Simulation summary

PBEsol ΔSCF on r2SCAN geometries run on cubic gallium(III) arsenide, Be-on-Ga substitution complexed with a Sn-on-Ga substitution, charge 0, atom: Be with 4 As at 2.29 to 2.30 Å, part of the defect (remark: such values missed their lab check, which had only other elements; one k-point can split like atoms by about 0.3 eV; less sure, as charge may have moved towards the hole) finished: core-level Be 1s binding-energy shift (relative to Be on Ga's site at charge -1) = 0.24 eV
PBEsol ΔSCF on r2SCAN geometries run on CuAu-I ordered InGaAs2 in P-4m2, Be on Ga's site next to Si on In's site, In and Ga in alternate (001) planes (the real alloy is mostly random), charge 0, atom: Be with 4 As at 2.29 to 2.41 Å, part of the defect (remark: such values missed their lab check, which had only other elements; one k-point can split like atoms by about 0.3 eV) finished: core-level Be 1s binding-energy shift (relative to Be on Ga's site at charge -1) = 0.31 eV